crystal & space group & system & method & remark & engineering shear strain γ$_m$ corresponding to the stress maximum [%] \\
\hline
LiNbO3 & R3c & LiNbO3-type structure, in shear on (01-12) along [01-1-1], other stresses relaxed & DFT-PBEsol & not checked against measurements; the functionals may not fail in the same way & 15.8 \\
Al$_3$Sc intermetallic & Pm$\bar{3}$m & L12 structure, in shear on (111) along [1-10], other stresses relaxed & DFT-PBEsol & not checked against measurements & 19.7 \\
Si$_3$N$_4$ & P6$_3$/m & β-Si$_3$N$_4$ structure, (11$\bar{2}$0)[0001] shear, other stress components relaxed & DFT (r2SCAN) & not checked against measurements; the crystal gives way abruptly & 28 \\
ZrB2 & P6/mmm & AlB2-type structure, in shear on (11-22) along [11-2-3], other stresses relaxed & DFT (r2SCAN) & not checked against measurements; in r2SCAN an instability sets in before the peak & 35 \\